{"formula": "Sc-Zr-Al compound ScZr12Al3", "sg": "P4/mmm, #123", "case": "v_Zr[0] (site 5 of 5), 32-atom host supercell", "xc": "r²SCAN+rVV10", "density of states within about 0.4 eV of the Fermi level [states/eV per atom]": 1.024}
{"formula": "Heusler ZrAu2In", "sg": "Fm-3m", "case": "neutral O interstitial, 32-atom cell", "xc": "HSE06", "density of states within about 0.4 eV of the Fermi level [states/eV per atom]": 0.293}
{"formula": "Pt-In compound Pt7In", "sg": "Fm-3m, #225", "case": "Cd_In, sublattice concentration 1/8", "xc": "HISS", "density of states within about 0.4 eV of the Fermi level [states/eV per atom]": 0.855}
{"formula": "Y-Ir-Pt-Al compound Y2IrPt3Al4", "sg": "P-4m2, #115", "case": "La_Y, sublattice concentration 1/8", "xc": "r²SCAN+D3(BJ)", "density of states within about 0.4 eV of the Fermi level [states/eV per atom]": 0.511}
{"formula": "hafnium zirconium iridium nitride Hf2ZrIrN", "sg": "Cmcm, #63", "case": "Pb_Ir, sublattice concentration 1/6", "xc": "r²SCAN+SOC", "density of states within about 0.4 eV of the Fermi level [states/eV per atom]": 0.500}
{"formula": "Ba2Au5Sb3", "sg": "P-4m2", "xc": "r2SCAN", "density of states within about 0.4 eV of the Fermi level [states/eV per atom]": 0.311}
{"formula": "TiPdNi4", "sg": "F-43m", "xc": "vdW-DF3-opt1", "density of states within about 0.4 eV of the Fermi level [states/eV per atom]": 1.099}
{"formula": "IrNi3Cu2", "sg": "P-3m1", "xc": "LDA", "density of states within about 0.4 eV of the Fermi level [states/eV per atom]": 1.314, "spin polarisation near the Fermi level [%]": -8.67}
{"formula": "calcium ruthenium zinc boride CaRu2Zn2B", "sg": "P4/mmm, #123", "case": "Au_Ru, sublattice concentration 1/8", "xc": "HSEsol", "density of states within about 0.4 eV of the Fermi level [states/eV per atom]": 0.281}
{"formula": "Zr-In-Ga compound Zr2InGa2", "sg": "P4/mbm, #127", "case": "Si_Ga, 25% Si doping", "xc": "r2SCAN", "density of states within about 0.4 eV of the Fermi level [states/eV per atom]": 0.551}
{"formula": "Zr6FeGa2", "sg": "P-62m", "case": "neutral Ga vacancy, 27-atom cell", "xc": "HSE06", "density of states within about 0.4 eV of the Fermi level [states/eV per atom]": 0.857}
{"formula": "Y2InP", "sg": "R-3m", "case": "neutral P vacancy, 28-atom cell", "xc": "PBEsol", "density of states within about 0.4 eV of the Fermi level [states/eV per atom]": 0.575}